| Compound | Symmetry | System | Functional | E$_{sol}$(Se_C) [eV] | Solution energy of Se on the C site at saturation [eV] | Misfit volume of substitutional selenium on the carbon sublattice [Å^3] |
|---|---|---|---|---|---|---|
| V$_{3}$Ti$_{2}$C$_{4}$ | C2/m | dilute Se solute | r2SCAN meta-GGA | 2.11 | 4.01 | 14.1 |